## NiPd3Co2 (#8), Ni-site Zn (Zn_Ni), substituted fraction x = 1/6
DFT (PBEsol) results
substitution energy: -0.70 eV

## AlHg2AgS4 (#121), Ag-site Zn (Zn_Ag), substituted fraction x = 1/5
r2SCAN meta-GGA results
substitution energy: -0.27 eV

## PdNaKSe2 (#36), Pd-site Al (Al_Pd), substituted fraction x = 1/6
r2SCAN+rVV10 results
substitution energy: 0.00 eV

## pyrochlore manganese pyroantimonate, O-site S (S_O) (4-fold site), substituted fraction x = 1/28
r2SCAN meta-GGA results
remark: not the ground state; doubtful
substitution energy: 1.08 eV

## BaN6 (P21/m), As substituting for N (site 5 of 6), 1 in 48
DFT (PBEsol) results
remark: doubtful: two programs disagree under PBEsol
substitution energy: 3.36 eV

## SnPt3Sr2 (#166), Sr-site Na (Na_Sr), substituted fraction x = 1/8
DFT-LDA results
remark: doubtful: it includes the strain energy of another functional's geometry
substitution energy: 0.94 eV

## AlCoMn2 (#216), Co-site Re (Re_Co), substituted fraction x = 1/8
MACE-MPA-0 (machine-learned potential) results
substitution energy: 0.79 eV

## InRh3 (#139), In-site Zn (Zn_In), substituted fraction x = 1/8
DFT (PBEsol) results
substitution energy: 0.09 eV

## Mg3IrCu2 (P-3m1), Fe substituting for Cu (site 3 of 3), 1 in 12
HSE06 hybrid DFT results
substitution energy: 0.67 eV

## Ag2Sn3Se8 (C2/m), Al substituting for Sn (site 2 of 2), 1 in 6
rev-vdW-DF2 results
remark: doubtful: it includes the strain energy of another functional's geometry
substitution energy: -0.97 eV

## HgCd2Mg3S6 (#156), Hg-site Li (Li_Hg), substituted fraction x = 1/4
r2SCAN+D4 results
substitution energy: -1.03 eV

## Pb3Sn2HgTe6 (Pm), Sb substituting for Te (next to 5 Pb and 1 Sn), 1 in 12
MACE-MPA-0 (machine-learned potential) results
substitution energy: 1.03 eV

## ZnCu2SiO4 (#12), O-site F (F_O) (4-fold site), substituted fraction x = 1/16
SevenNet-0 (machine-learned potential) results
substitution energy: -0.17 eV

## Al4Ni2RhRu (#123), Ru-site Ag (Ag_Ru), substituted fraction x = 1/4
TM results
remark: doubtful: it includes the strain energy of another functional's geometry
substitution energy: 1.83 eV

## powellite (calcium molybdenum oxide), O-site Si (Si_O), substituted fraction x = 1/16
HSE06 hybrid DFT results
substitution energy: 6.60 eV

## Mn2CoAl3 (P4/mmm), Ge substituting for Al (12-fold site), 1 in 12
DFT-LDA results
remark: doubtful: it includes the strain energy of another functional's geometry
substitution energy: 0.44 eV

## Co3Sc2Si (#194), Si-site In (In_Si), substituted fraction x = 1/6
r2SCAN+rVV10 results
substitution energy: 2.41 eV

## tetragonal strontium titanium oxide (#140), O-site N (N_O) (6-fold site), substituted fraction x = 1/24
DFT (PBEsol) results
substitution energy: 5.31 eV

## α-tellurium(IV) oxide, Te-site P (P_Te), substituted fraction x = 1/8
HSE06 hybrid DFT results
substitution energy: -2.23 eV

## Ga3Al3P5As (P2), Zn substituting for Al (next to 1 As and 3 P), 1 in 6
PET-OMAD-S+D3(BJ) (machine-learned potential) results
substitution energy: 1.17 eV

## Pd2Ca5Ge (#69), Pd-site Cu (Cu_Pd), substituted fraction x = 1/8
N12 results
remark: doubtful: it includes the strain energy of another functional's geometry
substitution energy: 1.20 eV

## Ti3Zr3Ge2Si (#157), Ge-site As (As_Ge), substituted fraction x = 1/12
DFT (PBEsol) results
substitution energy: -0.92 eV

## MgCdZnSe3 (Imm2), Ga substituting for Zn, 1 in 5
N12 results
remark: doubtful: it includes the strain energy of another functional's geometry
substitution energy: 1.07 eV

## Cs2NbSeCl5 (I4mm), Br substituting for Se, 1 in 4
PET-OMat-S (machine-learned potential) results
substitution energy: -0.92 eV

## beta-silver aluminum oxide, Ag-site Ir (Ir_Ag), substituted fraction x = 1/8
r2SCAN meta-GGA results
substitution energy: 2.90 eV

## clausthalite (lead(II) selenide), Pb-site Pd (Pd_Pb), substituted fraction x = 1/16
DFT (PBEsol) results
remark: doubtful
substitution energy: 2.06 eV

## Sb4Te3 (#166), Sb-site Ca (Ca_Sb) (6-fold site), substituted fraction x = 1/16
r2SCAN meta-GGA results
substitution energy: -3.35 eV

## Hf2Zr2CN (Cmmm), Cl substituting for N, 1 in 4
HSE06 hybrid DFT results
substitution energy: 2.91 eV

## SnPtPd (#189), Sn-site Zn (Zn_Sn) (next to 6 Pd and 3 Pt), substituted fraction x = 1/9
DFT (PBEsol) results
substitution energy: 0.53 eV

## PtHf2S6 (#164), S-site I (I_S) (site 3 of 3), substituted fraction x = 1/24
HSE06+D3(BJ) results
substitution energy: 1.08 eV

## Nb3TaO10 (#1), O-site S (S_O) (site 2 of 10), substituted fraction x = 1/20
MS-PBEl results
remark: doubtful: it includes the strain energy of another functional's geometry
substitution energy: 4.06 eV

## AsS2 (#4), As-site vanadium (site 3 of 4), substituted fraction x = 1/8
r2SCAN-L results
remark: doubtful: it includes the strain energy of another functional's geometry
substitution energy: -1.18 eV